compound & symmetry & system & functional & remark & result \\
\hline
3C-carborundum & - & substitutional copper on the silicon site (Cu_Si), net spin 2 μB at charge +1 and 3 μB at charge 0 & DD-r²SCAN & the spin is unsure; from an extrapolated curve; such barriers missed their lab check, and real ones can be far lower & classical hole capture barrier at charge 0 from the configuration coordinate diagram 0.01 eV \\
tungstenite (tungsten disulphide) & P63/mmc & substitutional carbon on the sulfur site (C_S), net spin 0 μB at charge 0 and 1 μB at charge -1 & r2SCAN & from an extrapolated curve; such barriers missed their lab check, and real ones can be far lower & classical electron-capture energy barrier from the crossing of the configuration-coordinate curves, initial charge 0 1.03 eV \\